Relaxed structures from a DFT study of these cases:
- TiI4 adsorbed on a full inhibitor layer of butanethiol (bound by BuSH → C4H9S* + ½ H2; 6.1 per nm²) on bare Cu(111)
- the reaction [C4H9S]* + TiI4 → I* + [C4H9S]TiI3 at a full inhibitor layer of butanethiol (bound by BuSH → C4H9S* + ½ H2; 6.1 per nm²) on bare Cu(111)
- the reaction TiI4 → TiI3* + I* at a full inhibitor layer of butanethiol (bound by BuSH → C4H9S* + ½ H2; 6.1 per nm²) on bare Cu(111)
- TiI4 adsorbed on a full inhibitor layer of butanethiol (bound by BuSH → C4H9S* + ½ H2; 6.1 per nm²), less one molecule per cell, on bare Cu(111)
- the reaction [C4H9S]* + TiI4 → I* + [C4H9S]TiI3 at a full inhibitor layer of butanethiol (bound by BuSH → C4H9S* + ½ H2; 6.1 per nm²), less one molecule per cell, on bare Cu(111)
- the reaction TiI4 → TiI3* + I* at a full inhibitor layer of butanethiol (bound by BuSH → C4H9S* + ½ H2; 6.1 per nm²), less one molecule per cell, on bare Cu(111)

They can include metastable forms and reference structures, such as a clean host or a free molecule. Learned potentials proposed many of the starting structures, and made any amorphous part.

A slab (C32Cu108H72I4S8Ti), relaxed in r2SCAN+rVV10 with the first 54 atoms held:
225
Lattice="13.0813 0 0 -6.5407 11.3288 0 0 0 30" pbc="T T F"
Cu 2.907 0 6
Cu 7.267 0 6
Cu 11.628 0 6
Cu 0.727 1.259 6
Cu 5.087 1.259 6
Cu 9.448 1.259 6
Cu -1.454 2.518 6
Cu 2.907 2.518 6
Cu 7.267 2.518 6
Cu 0.727 3.776 6
Cu 5.087 3.776 6
Cu 9.448 3.776 6
Cu -1.454 5.035 6
Cu 2.907 5.035 6
Cu 7.267 5.035 6
Cu -3.634 6.294 6
Cu 0.727 6.294 6
Cu 5.087 6.294 6
Cu -1.454 7.553 6
Cu 2.907 7.553 6
Cu 7.267 7.553 6
Cu -3.634 8.811 6
Cu 0.727 8.811 6
Cu 5.087 8.811 6
Cu -5.814 10.07 6
Cu -1.453 10.07 6
Cu 2.907 10.07 6
Cu 1.454 0 8.056
Cu 5.814 0 8.056
Cu 10.174 0 8.056
Cu -0.727 1.259 8.056
Cu 3.634 1.259 8.056
Cu 7.994 1.259 8.056
Cu 1.454 2.518 8.056
Cu 5.814 2.518 8.056
Cu 10.174 2.518 8.056
Cu -0.727 3.776 8.056
Cu 3.634 3.776 8.056
Cu 7.994 3.776 8.056
Cu -2.907 5.035 8.056
Cu 1.454 5.035 8.056
Cu 5.814 5.035 8.056
Cu -0.727 6.294 8.056
Cu 3.634 6.294 8.056
Cu 7.994 6.294 8.056
Cu -2.907 7.553 8.056
Cu 1.454 7.553 8.056
Cu 5.814 7.553 8.056
Cu -5.087 8.811 8.056
Cu -0.727 8.811 8.056
Cu 3.634 8.811 8.056
Cu -2.907 10.07 8.056
Cu 1.454 10.07 8.056
Cu 5.814 10.07 8.056
Cu 8.715 0.006 10.095
Cu 6.534 1.258 10.097
Cu 10.895 1.271 10.108
Cu -0.001 2.503 10.125
Cu 4.358 2.508 10.07
Cu 8.712 2.518 10.101
Cu 2.178 3.746 10.083
Cu 6.548 3.764 10.137
Cu 10.902 3.751 10.129
Cu -0.027 5.014 10.1
Cu 4.35 5.015 10.107
Cu 8.717 5.026 10.127
Cu -2.189 6.275 10.096
Cu 2.175 6.284 10.089
Cu 6.534 6.295 10.084
Cu 0.001 7.542 10.105
Cu 4.359 7.532 10.105
Cu 8.725 7.537 10.116
Cu -2.188 8.798 10.097
Cu 2.169 8.81 10.117
Cu 6.511 8.795 10.131
Cu -4.368 10.064 10.077
Cu -0.004 10.056 10.1
Cu 4.351 10.05 10.074
Cu -6.52 11.319 10.11
Cu -2.181 11.305 10.124
Cu 2.163 1.238 10.155
Cu 5.102 11.324 12.038
Cu 5.092 1.241 12.103
Cu 9.547 1.296 12.15
Cu 2.903 2.499 12.128
Cu 0.748 3.789 12.111
Cu 5.092 3.758 12.137
Cu 2.897 4.992 12.108
Cu 5.029 6.234 12.133
Cu 0.698 6.276 12.101
Cu -1.47 7.52 12.104
Cu 2.871 7.466 12.123
Cu 7.289 7.575 12.143
Cu -3.623 8.833 12.118
Cu 7.19 10.05 12.146
Cu 2.897 10.175 12.103
Cu 0.697 11.317 12.105
Cu 2.927 0.009 12.17
Cu -1.396 2.513 12.235
Cu 7.275 2.545 12.197
Cu 9.444 3.75 12.152
Cu -1.437 5.016 12.172
Cu 7.261 5.06 12.162
Cu -3.634 6.349 12.181
Cu 0.77 8.805 12.18
Cu 5.039 8.805 12.197
Cu -1.448 10.084 12.178
Cu 0.728 1.275 12.278
S 8.196 1.324 13.904
S -2.854 5.159 13.944
S 6.402 6.414 13.901
S 3.385 8.768 13.854
S -0.636 8.938 13.945
S -4.479 9.986 13.885
H 5.001 11.318 14.151
S -0.174 1.894 14.45
I 4.489 2.444 14.354
I 1.514 5.117 14.498
H -4.156 7.78 14.844
C 12.138 0.306 15.019
H 6.515 4.308 15.036
H 6.419 10.926 15.115
H 8.26 3.271 15.319
C 6.849 5.311 15.308
H 7.939 5.321 15.342
H -1.716 6.82 15.256
H 4.15 7.051 15.293
C -4.149 8.787 15.267
H 0.981 10.048 15.322
H -0.56 10.927 15.312
C 8.633 2.26 15.444
C -0.101 9.94 15.412
H 9.721 2.31 15.463
H -1.058 5.198 15.53
C -1.977 5.778 15.459
C 3.972 8.111 15.473
H -3.133 9.026 15.582
H 4.932 8.591 15.669
H 3.741 11.238 15.987
H 6.982 8.499 16.089
C 11.248 0.353 16.257
Ti 1.209 2.88 16.266
H 2.055 7.789 16.366
C -5.161 8.98 16.38
H 11.045 1.387 16.53
H 5.135 5.658 16.531
H -5.37 10.043 16.476
H 8.229 0.514 16.637
S 2.191 0.874 16.55
C 6.219 5.751 16.614
H 9.292 6.056 16.571
C 2.983 8.322 16.601
C 8.051 1.592 16.676
H 6.961 1.722 16.673
C -2.804 5.607 16.712
H -0.117 8.224 16.709
H -1.601 9.146 16.716
C -0.511 9.246 16.695
H 2.731 9.384 16.689
H 6.438 6.802 16.812
H 10.119 4.54 16.897
H 5.483 9.915 17.173
C 5.292 10.951 17.457
H 4.229 1.516 17.601
H 6.386 3.862 17.614
H -2.571 11.093 17.621
H 12.809 0.055 17.688
H 7.807 4.883 17.74
H 3.927 6.787 17.75
H 8.512 7.4 17.728
C -4.681 8.485 17.739
C 3.499 0.731 17.818
I 3.038 4.138 17.755
C 6.716 4.895 17.771
H -2.14 7.334 17.796
H 8.648 3.244 17.918
H -1.074 5.959 17.948
C -2.129 6.251 17.922
C 3.56 7.799 17.916
H -3.679 8.892 17.923
H -0.377 11.032 17.894
H 9.702 1.872 18.014
C 8.652 2.156 17.962
C -0.063 9.986 17.95
H 1.03 10.004 17.983
I -0.535 3.086 18.194
H 4.43 8.398 18.193
H 3.389 10.682 18.476
C 4.416 10.981 18.701
H 1.687 7.173 18.794
H 6.484 8.478 18.762
C 7.489 8.884 18.891
H -5.686 9.967 18.964
H 10.925 0.648 19.142
C 6.282 5.375 19.149
C 2.565 7.768 19.063
C 7.931 1.705 19.223
H 6.876 1.988 19.196
H 5.196 5.431 19.239
C -2.791 5.88 19.243
C -0.607 9.349 19.222
H 7.98 0.62 19.347
C 3.011 0.817 19.257
H 2.238 1.586 19.339
H 9.242 6.188 19.271
H -0.337 8.293 19.282
H 2.228 8.768 19.342
H -1.699 9.413 19.26
H -2.763 4.8 19.404
H 6.685 6.365 19.364
H 4.798 10.3 19.465
H -3.994 11.197 19.544
H 7.878 8.512 19.842
H 6.643 4.694 19.924
H 3.01 7.309 19.949
H 4.534 2.144 19.961
H 4.977 0.449 20.073
H 8.376 2.159 20.111
H -2.283 6.356 20.085
H -0.216 9.843 20.114
C 4.149 1.15 20.217
C 3.697 1.128 21.67
H 2.878 1.833 21.833
H 3.341 0.135 21.956
H 4.51 1.398 22.346

A slab (C32Cu108H72I4S8Ti), relaxed in r2SCAN+rVV10 with the first 54 atoms held:
225
Lattice="13.0813 0 0 -6.5407 11.3288 0 0 0 30" pbc="T T F"
Cu 2.907 0 6
Cu 7.267 0 6
Cu 11.628 0 6
Cu 0.727 1.259 6
Cu 5.087 1.259 6
Cu 9.448 1.259 6
Cu -1.454 2.518 6
Cu 2.907 2.518 6
Cu 7.267 2.518 6
Cu 0.727 3.776 6
Cu 5.087 3.776 6
Cu 9.448 3.776 6
Cu -1.454 5.035 6
Cu 2.907 5.035 6
Cu 7.267 5.035 6
Cu -3.634 6.294 6
Cu 0.727 6.294 6
Cu 5.087 6.294 6
Cu -1.454 7.553 6
Cu 2.907 7.553 6
Cu 7.267 7.553 6
Cu -3.634 8.811 6
Cu 0.727 8.811 6
Cu 5.087 8.811 6
Cu -5.814 10.07 6
Cu -1.453 10.07 6
Cu 2.907 10.07 6
Cu 1.454 0 8.056
Cu 5.814 0 8.056
Cu 10.174 0 8.056
Cu -0.727 1.259 8.056
Cu 3.634 1.259 8.056
Cu 7.994 1.259 8.056
Cu 1.454 2.518 8.056
Cu 5.814 2.518 8.056
Cu 10.174 2.518 8.056
Cu -0.727 3.776 8.056
Cu 3.634 3.776 8.056
Cu 7.994 3.776 8.056
Cu -2.907 5.035 8.056
Cu 1.454 5.035 8.056
Cu 5.814 5.035 8.056
Cu -0.727 6.294 8.056
Cu 3.634 6.294 8.056
Cu 7.994 6.294 8.056
Cu -2.907 7.553 8.056
Cu 1.454 7.553 8.056
Cu 5.814 7.553 8.056
Cu -5.087 8.811 8.056
Cu -0.727 8.811 8.056
Cu 3.634 8.811 8.056
Cu -2.907 10.07 8.056
Cu 1.454 10.07 8.056
Cu 5.814 10.07 8.056
Cu 2.166 1.233 10.139
Cu 6.533 1.239 10.098
Cu 10.876 1.254 10.102
Cu 0.008 2.502 10.115
Cu 4.359 2.508 10.065
Cu 8.727 2.513 10.092
Cu 2.17 3.752 10.088
Cu 6.53 3.774 10.109
Cu 10.894 3.775 10.088
Cu -0.029 5.018 10.108
Cu 4.342 5.021 10.124
Cu 8.706 5.032 10.124
Cu -2.19 6.282 10.11
Cu 2.171 6.284 10.09
Cu 6.533 6.295 10.099
Cu -4.351 7.535 10.131
Cu -0.002 7.548 10.115
Cu 4.365 7.527 10.111
Cu -2.187 8.8 10.095
Cu 2.181 8.802 10.114
Cu 6.526 8.795 10.132
Cu 4.36 10.05 10.073
Cu -4.365 10.061 10.083
Cu 0.013 10.075 10.125
Cu -6.522 11.321 10.124
Cu -2.178 11.298 10.122
Cu 2.171 11.324 10.109
Cu 11.64 0.015 12.059
Cu 5.101 1.239 12.104
Cu -1.447 2.52 12.097
Cu 2.898 2.494 12.091
Cu 7.267 2.535 12.084
Cu 5.08 3.737 12.149
Cu 9.434 3.74 12.13
Cu 0.715 3.775 12.138
Cu 2.892 4.983 12.125
Cu 0.687 6.281 12.109
Cu 2.886 7.443 12.128
Cu -1.503 7.519 12.12
Cu -3.624 8.824 12.135
Cu 2.925 10.161 12.095
Cu 2.946 0 12.156
Cu 7.265 0.047 12.228
Cu 9.491 1.303 12.202
Cu -1.452 5.011 12.174
Cu 7.251 5.018 12.178
Cu 5.044 6.229 12.172
Cu -3.65 6.321 12.206
Cu 7.29 7.558 12.16
Cu 0.811 8.828 12.159
Cu 5.089 8.802 12.175
Cu -1.418 10.069 12.174
Cu 7.206 10.057 12.159
Cu 0.719 1.286 12.276
S 3.501 8.779 13.806
S 6.466 6.304 13.946
S -0.614 8.774 13.891
S -4.454 9.993 13.896
S -2.854 5.101 13.958
S 8.445 0.698 14.099
H 11.556 0.489 14.152
I 4.218 2.343 14.387
H 7.182 2.737 14.386
I 1.561 5.228 14.449
S 0.409 1.742 14.568
C 12.227 0.466 15.024
C 7.881 2.19 15.028
H -4.335 7.817 14.966
H 6.213 10.839 15.009
H 8.768 2.818 15.148
H 7.79 4.813 15.282
H -1.789 6.806 15.259
C -4.188 8.841 15.319
H 0.405 10.385 15.304
H -1.357 10.601 15.285
H 6.048 4.438 15.376
C 6.794 5.233 15.429
H 4.481 7.366 15.424
C -0.552 9.866 15.381
H -1.048 5.221 15.532
C -1.995 5.755 15.465
C 4.106 8.389 15.496
H -3.139 8.979 15.578
H 4.949 9.056 15.683
H 10.438 0.144 16.059
C 11.387 0.653 16.272
H 6.502 1.079 16.267
Ti 1.807 2.758 16.279
H 2.221 7.814 16.323
H 7 8.749 16.333
H 11.134 1.71 16.401
C 7.236 1.882 16.372
H -5.271 10.299 16.447
C -5.105 9.223 16.47
H 2.596 9.524 16.538
H 9.263 5.959 16.578
C 3.029 8.516 16.555
H 6.658 2.765 16.656
C -2.818 5.546 16.719
C 6.692 5.993 16.734
H 7.394 6.825 16.731
H 0.067 8.266 16.689
H -1.648 8.6 16.713
C -0.669 9.076 16.667
H 5.695 6.428 16.828
H 10.143 4.469 16.891
H 8.661 0.572 17.301
S 2.676 0.895 17.269
H 9.064 2.264 17.432
H 5.651 10.338 17.364
C 12.002 0.072 17.534
C 8.226 1.559 17.483
I 3.525 4.417 17.533
H -0.1 0.522 17.707
H -1.121 10.877 17.731
C -4.508 8.875 17.828
I -0.098 3.429 17.934
H 6.312 4.226 17.885
H 7.986 4.731 17.919
C 6.957 5.103 17.946
H -1.08 6.041 17.895
C -2.16 6.196 17.939
H 4.089 7.225 17.894
H -2.307 7.273 17.89
H -4.321 7.8 17.897
C 3.601 8.2 17.936
H -3.528 9.361 17.89
C -0.491 9.992 17.872
H 0.541 10.355 17.883
H 4.377 8.927 18.189
H 3.638 11.055 18.668
C 11.14 0.236 18.776
H 4.314 1.776 18.769
H 1.783 7.414 18.795
C 3.449 1.123 18.917
C 7.614 1.615 18.877
H 6.72 0.995 18.951
H 10.936 1.29 18.977
C 2.541 8.169 19.023
H 6.72 8.884 18.963
C -5.361 9.323 19.005
H -5.475 10.407 19.007
H 7.324 2.636 19.135
H 2.04 9.135 19.12
H 3.81 0.125 19.181
C -0.824 9.335 19.206
H -2.618 4.599 19.338
C -2.699 5.687 19.268
C 6.679 5.806 19.266
H 5.629 6.105 19.33
H -0.271 8.405 19.342
H -1.887 9.095 19.279
H 9.332 5.948 19.399
H 7.284 6.705 19.385
H 8.323 1.271 19.633
H 5.097 11.147 19.655
H 2.217 2.667 19.752
C 2.55 1.659 20.01
H 2.975 7.919 19.993
H -4.908 9.026 19.954
H -0.575 9.997 20.04
H 1.648 1.043 20.095
H 6.888 5.15 20.114
H -2.143 6.117 20.104
H 4.183 2.312 21.244
C 3.284 1.695 21.348
H 3.63 0.687 21.604
H 2.076 3.257 22.238
C 2.407 2.241 22.466
H 1.513 1.626 22.597
H 2.938 2.266 23.418

A slab (C32Cu108H72I4S8Ti, net moment 0.7 μB), relaxed in r2SCAN+rVV10 with the first 54 atoms held:
225
Lattice="13.0813 0 0 -6.5407 11.3288 0 0 0 30" pbc="T T F"
Cu 2.907 0 6
Cu 7.267 0 6
Cu 11.628 0 6
Cu 0.727 1.259 6
Cu 5.087 1.259 6
Cu 9.448 1.259 6
Cu -1.454 2.518 6
Cu 2.907 2.518 6
Cu 7.267 2.518 6
Cu 0.727 3.776 6
Cu 5.087 3.776 6
Cu 9.448 3.776 6
Cu -1.454 5.035 6
Cu 2.907 5.035 6
Cu 7.267 5.035 6
Cu -3.634 6.294 6
Cu 0.727 6.294 6
Cu 5.087 6.294 6
Cu -1.454 7.553 6
Cu 2.907 7.553 6
Cu 7.267 7.553 6
Cu -3.634 8.811 6
Cu 0.727 8.811 6
Cu 5.087 8.811 6
Cu -5.814 10.07 6
Cu -1.453 10.07 6
Cu 2.907 10.07 6
Cu 1.454 0 8.056
Cu 5.814 0 8.056
Cu 10.174 0 8.056
Cu -0.727 1.259 8.056
Cu 3.634 1.259 8.056
Cu 7.994 1.259 8.056
Cu 1.454 2.518 8.056
Cu 5.814 2.518 8.056
Cu 10.174 2.518 8.056
Cu -0.727 3.776 8.056
Cu 3.634 3.776 8.056
Cu 7.994 3.776 8.056
Cu -2.907 5.035 8.056
Cu 1.454 5.035 8.056
Cu 5.814 5.035 8.056
Cu -0.727 6.294 8.056
Cu 3.634 6.294 8.056
Cu 7.994 6.294 8.056
Cu -2.907 7.553 8.056
Cu 1.454 7.553 8.056
Cu 5.814 7.553 8.056
Cu -5.087 8.811 8.056
Cu -0.727 8.811 8.056
Cu 3.634 8.811 8.056
Cu -2.907 10.07 8.056
Cu 1.454 10.07 8.056
Cu 5.814 10.07 8.056
Cu 8.716 0.006 10.096
Cu 6.536 1.258 10.098
Cu 10.897 1.273 10.112
Cu -0.003 2.504 10.13
Cu 4.358 2.509 10.07
Cu 8.713 2.519 10.101
Cu 2.176 3.747 10.085
Cu 10.904 3.748 10.137
Cu 6.548 3.766 10.135
Cu -0.027 5.014 10.101
Cu 4.348 5.017 10.108
Cu 8.718 5.025 10.127
Cu -2.188 6.275 10.096
Cu 2.174 6.284 10.088
Cu 6.535 6.296 10.083
Cu 0.003 7.541 10.108
Cu 4.358 7.531 10.103
Cu 8.726 7.537 10.115
Cu -2.187 8.799 10.096
Cu 2.169 8.81 10.117
Cu 6.511 8.794 10.128
Cu -4.368 10.066 10.075
Cu -0.003 10.058 10.1
Cu 4.351 10.051 10.075
Cu -6.521 11.32 10.107
Cu -2.18 11.307 10.123
Cu 2.161 1.239 10.156
Cu 5.101 11.321 12.038
Cu 5.093 1.245 12.104
Cu 9.543 1.296 12.148
Cu 2.902 2.499 12.128
Cu 0.748 3.788 12.118
Cu 5.091 3.763 12.135
Cu 2.897 4.992 12.112
Cu 5.03 6.236 12.132
Cu 0.695 6.276 12.106
Cu -1.469 7.522 12.103
Cu 2.872 7.465 12.117
Cu 7.291 7.577 12.144
Cu -3.621 8.833 12.116
Cu 7.189 10.047 12.138
Cu 2.897 10.176 12.106
Cu 0.7 11.319 12.108
Cu 2.931 0.01 12.17
Cu 7.271 2.553 12.193
Cu 9.443 3.751 12.156
Cu -1.437 5.017 12.172
Cu 7.261 5.065 12.162
Cu -3.633 6.351 12.18
Cu 0.772 8.807 12.179
Cu 5.04 8.802 12.195
Cu -1.447 10.089 12.176
Cu 0.731 1.269 12.277
Cu -1.396 2.511 12.264
S 3.383 8.766 13.848
S 8.188 1.344 13.899
S -2.848 5.17 13.941
S 6.402 6.417 13.899
S -0.636 8.943 13.941
S -4.482 9.999 13.871
H 4.958 11.274 14.13
I 4.468 2.457 14.342
S -0.219 1.875 14.387
I 1.522 5.19 14.469
H -4.113 7.809 14.849
C 12.107 0.289 14.979
H 6.506 4.316 15.044
H 6.395 10.917 15.081
H -1.71 6.833 15.249
H 8.262 3.287 15.318
C 6.85 5.317 15.31
H 7.94 5.321 15.335
H 4.166 7.07 15.3
C -4.138 8.819 15.265
H 0.985 10.052 15.314
H -0.556 10.932 15.308
C 8.631 2.274 15.442
C -0.097 9.945 15.408
H 9.719 2.318 15.458
H -1.061 5.208 15.536
C -1.977 5.794 15.457
C 3.98 8.13 15.472
H -3.132 9.09 15.589
H 4.936 8.621 15.659
H 3.721 11.251 15.982
H 6.992 8.493 16.071
C 11.236 0.358 16.231
Ti 1.22 2.879 16.218
H 2.068 7.804 16.373
C -5.165 8.996 16.366
S 2.204 0.865 16.549
H 11.051 1.397 16.496
H 5.147 5.682 16.543
H -5.393 10.055 16.455
H 8.223 0.527 16.63
C 6.231 5.769 16.617
H 9.288 6.089 16.559
C 2.994 8.343 16.602
C 8.047 1.605 16.672
H 6.958 1.738 16.671
C -2.811 5.636 16.707
H -0.109 8.228 16.704
H -1.593 9.152 16.716
C -0.503 9.25 16.691
H 2.737 9.403 16.686
H 6.461 6.818 16.81
H 10.108 4.57 16.898
H 5.483 9.929 17.156
C 5.294 10.968 17.431
H 12.812 0.077 17.647
H 4.245 1.543 17.587
H 6.393 3.883 17.622
H -2.533 11.118 17.624
I 3.054 4.17 17.724
H 7.82 4.899 17.744
H 8.525 7.437 17.731
C -4.679 8.52 17.731
C 3.524 0.751 17.807
C 6.729 4.915 17.776
H 3.944 6.816 17.753
H -2.152 7.366 17.789
H 8.648 3.253 17.917
H -1.082 5.992 17.941
C -2.137 6.283 17.916
C 3.577 7.828 17.917
H -3.683 8.94 17.909
C -0.05 9.99 17.945
H -0.363 11.037 17.889
H 9.705 1.883 18.002
C 8.654 2.165 17.957
H 1.042 10.005 17.977
I -0.547 3.125 18.145
H 4.444 8.431 18.191
H 3.4 10.71 18.472
C 4.43 11.008 18.684
H 1.708 7.197 18.799
H 6.485 8.51 18.754
C 7.488 8.922 18.88
H -5.689 10.006 18.946
H 10.947 0.679 19.118
C 2.583 7.795 19.066
C 3.034 0.847 19.245
C 7.94 1.709 19.22
H 6.884 1.991 19.199
H 5.209 5.446 19.242
C 6.295 5.399 19.152
C -2.795 5.911 19.238
C -0.596 9.356 19.218
H 7.991 0.625 19.34
H 2.264 1.621 19.319
H 9.237 6.214 19.268
H -0.33 8.3 19.278
H 2.245 8.794 19.346
H -1.687 9.425 19.256
H -2.761 4.831 19.399
H 6.693 6.393 19.361
H 4.82 10.332 19.449
H -3.979 11.231 19.534
H 7.879 8.557 19.832
H 6.663 4.724 19.929
H 4.559 2.169 19.952
H 3.032 7.337 19.951
H 4.992 0.472 20.075
H 8.389 2.161 20.107
H -2.288 6.388 20.078
H -0.203 9.85 20.109
C 4.167 1.178 20.211
C 3.709 1.167 21.662
H 2.894 1.878 21.816
H 3.343 0.178 21.949
H 4.52 1.433 22.342

A slab (C32Cu108H72S8), relaxed in r2SCAN+rVV10 with the first 54 atoms held:
220
Lattice="13.0813 0 0 -6.5407 11.3288 0 0 0 27.5" pbc="T T F"
Cu 2.907 0 6
Cu 7.267 0 6
Cu 11.628 0 6
Cu 0.727 1.259 6
Cu 5.087 1.259 6
Cu 9.448 1.259 6
Cu -1.454 2.518 6
Cu 2.907 2.518 6
Cu 7.267 2.518 6
Cu 0.727 3.776 6
Cu 5.087 3.776 6
Cu 9.448 3.776 6
Cu -1.454 5.035 6
Cu 2.907 5.035 6
Cu 7.267 5.035 6
Cu -3.634 6.294 6
Cu 0.727 6.294 6
Cu 5.087 6.294 6
Cu -1.454 7.553 6
Cu 2.907 7.553 6
Cu 7.267 7.553 6
Cu -3.634 8.811 6
Cu 0.727 8.811 6
Cu 5.087 8.811 6
Cu -5.814 10.07 6
Cu -1.453 10.07 6
Cu 2.907 10.07 6
Cu 1.454 0 8.055
Cu 5.814 0 8.055
Cu 10.174 0 8.055
Cu -0.727 1.259 8.055
Cu 3.634 1.259 8.055
Cu 7.994 1.259 8.055
Cu 1.454 2.518 8.055
Cu 5.814 2.518 8.055
Cu 10.174 2.518 8.055
Cu -0.727 3.776 8.055
Cu 3.634 3.776 8.055
Cu 7.994 3.776 8.055
Cu -2.907 5.035 8.055
Cu 1.454 5.035 8.055
Cu 5.814 5.035 8.055
Cu -0.727 6.294 8.055
Cu 3.634 6.294 8.055
Cu 7.994 6.294 8.055
Cu -2.907 7.553 8.055
Cu 1.454 7.553 8.055
Cu 5.814 7.553 8.055
Cu -5.087 8.811 8.055
Cu -0.727 8.811 8.055
Cu 3.634 8.811 8.055
Cu -2.907 10.07 8.055
Cu 1.454 10.07 8.055
Cu 5.814 10.07 8.055
Cu 6.538 1.242 10.132
Cu 2.173 1.259 10.108
Cu 10.868 1.259 10.108
Cu -0.012 2.528 10.087
Cu 4.361 2.51 10.119
Cu 8.717 2.518 10.091
Cu 2.191 3.745 10.125
Cu 6.535 3.754 10.101
Cu 10.897 3.754 10.105
Cu -0.013 5.013 10.124
Cu 4.373 5.023 10.104
Cu 8.703 5.026 10.139
Cu -2.191 6.278 10.079
Cu 2.188 6.295 10.072
Cu 6.541 6.297 10.093
Cu -0.007 7.542 10.082
Cu 4.375 7.546 10.106
Cu 8.72 7.536 10.096
Cu -2.197 8.802 10.12
Cu 2.154 8.813 10.119
Cu 6.526 8.81 10.134
Cu -4.367 10.063 10.08
Cu -0.005 10.064 10.12
Cu 4.35 10.06 10.087
Cu -6.533 11.327 10.101
Cu -2.175 11.308 10.116
Cu 2.179 11.296 10.109
Cu 11.611 0.008 12.072
Cu 0.72 1.297 12.131
Cu 7.291 2.582 12.14
Cu 9.458 3.745 12.148
Cu -1.417 5.019 12.145
Cu 2.915 5.058 12.101
Cu 0.76 6.274 12.102
Cu -1.459 7.493 12.087
Cu 2.901 7.523 12.097
Cu 7.271 7.509 12.134
Cu -3.642 8.826 12.139
Cu -3.663 11.315 12.093
Cu 5.143 1.249 12.16
Cu 9.427 1.232 12.152
Cu 11.579 2.468 12.164
Cu 2.923 2.551 12.223
Cu 5.091 3.743 12.165
Cu 0.787 3.816 12.184
Cu 7.243 5.044 12.151
Cu -3.635 6.337 12.157
Cu 5.079 6.365 12.153
Cu 0.753 8.756 12.182
Cu 5.102 8.824 12.19
Cu 2.898 10.034 12.195
Cu -1.47 10.075 12.185
Cu -5.832 10.173 12.156
Cu 0.746 11.254 12.165
S 3.768 1.272 13.941
S 7.861 1.343 13.93
S -0.092 2.468 13.933
S -2.884 5.126 13.92
S 5.641 5.1 13.949
S -0.666 8.885 13.944
S 7.919 8.852 13.876
S 4.051 9.541 14.075
H 3.908 7.26 14.891
H 2.336 8.076 14.982
H 12.467 0.423 15.104
H 1.13 0.76 15.128
H 9.704 2.421 15.069
H 7.582 6.024 15.057
H -1.196 6.371 15.114
H 9.794 0.644 15.188
H 7.522 4.261 15.196
H -0.934 4.613 15.227
C 3.409 8.192 15.168
C 0.138 1.201 15.265
C 9.13 1.511 15.272
C 6.93 5.176 15.278
C -1.68 5.409 15.303
H -3.375 8.118 15.307
H -3.495 9.888 15.263
H 1.049 9.967 15.259
H 5.356 2.353 15.386
C -4.069 8.961 15.36
C -0.023 9.813 15.41
H -0.509 10.791 15.396
C 4.28 2.178 15.475
H 3.768 3.142 15.463
C 8.424 1.555 16.616
C -0.013 1.88 16.613
H -0.98 2.395 16.646
H 7.747 2.416 16.645
C 6.259 5.307 16.634
C -2.417 5.377 16.626
H 0.152 8.047 16.608
H 7.567 8.012 16.63
C 3.696 8.564 16.613
C -4.922 8.935 16.615
H 7.436 9.757 16.575
H 4.448 0.393 16.659
H 7.791 0.668 16.718
H 2.861 1.136 16.702
C 3.934 1.361 16.705
H 0.754 2.659 16.714
H 10.054 4.467 16.675
H -3.124 6.213 16.67
H 5.707 6.254 16.671
H 4.78 8.677 16.744
H -1.402 8.846 16.737
C -0.324 9.032 16.674
H 5.516 4.511 16.751
H 3.261 9.549 16.828
H 3.598 6.561 17.398
H 2.081 7.429 17.472
C 3.161 7.542 17.612
H 12.403 0.131 17.675
H 10.028 2.505 17.697
H 7.876 4.354 17.692
H 7.939 6.097 17.73
H 1.049 0.399 17.76
H 10.061 0.756 17.762
C 0.082 0.913 17.788
C 9.388 1.621 17.796
H -0.786 4.585 17.784
C 7.251 5.248 17.793
C -1.486 5.426 17.833
H -0.877 6.335 17.786
H -3.355 8.224 17.907
C -4.092 9.036 17.891
C 0.142 9.745 17.94
H 1.223 9.916 17.884
H -3.516 9.969 17.875
C 4.299 2.072 18.005
H 5.373 2.294 18.007
H 3.785 3.04 18.039
H -0.319 10.739 17.982
C -0.086 1.62 19.126
C 8.658 1.661 19.133
C 6.56 5.24 19.149
C -2.252 5.387 19.15
C 3.455 7.947 19.05
H 2.872 1.003 19.242
C 3.936 1.255 19.238
H -1.059 2.113 19.188
H 7.997 2.53 19.192
H 10.226 4.478 19.224
H -2.935 6.237 19.233
H 0.301 7.992 19.208
H 7.584 8.033 19.203
H 4.528 8.091 19.205
C -4.947 8.976 19.15
C -0.192 8.968 19.206
H 7.402 9.786 19.166
H 4.494 0.315 19.267
H 8.038 0.77 19.266
H 0.681 2.388 19.26
H 5.935 4.349 19.264
H 5.91 6.112 19.266
H -1.269 8.793 19.284
H 2.962 8.892 19.297
H 3.111 7.196 19.764
H -0.009 0.923 19.964
H 9.354 1.714 19.972
H 7.283 5.249 19.968
H -1.579 5.414 20.009
H -4.337 9.056 20.053
H 0.127 9.503 20.102
H 4.152 1.799 20.16
